Calculated properties

Formula, Space group, Theory, Volume [Å³/atom]
Ca2MgSn3Te6, C2/m, r2SCAN+rVV10, 31
Gd2H2IBr3, P3m1, r2SCAN+rVV10, 24
HfTi2O, Cmmm, r2SCAN meta-GGA, 14
Ni2PdGe, P4/mmm, r2SCAN meta-GGA, 12
C21H28Cl6O3, P1, r2SCAN+rVV10, 10
Li5CoH8, Cmmm, r2SCAN meta-GGA, 8
Cr4RhIr7, P-1, r2SCAN meta-GGA, 14
FrTaBr6, C2/c, r2SCAN+rVV10, 33